At the PBEsol level, InAlSc₂N₄ (Pmm2, no. 25) (remark: doubtful: it includes the strain energy of another functional's geometry) shows an energy relative to the composition-weighted average of ScInN₂ and ScAlN₂ in their Pmmn forms of 60.54 meV atom⁻¹.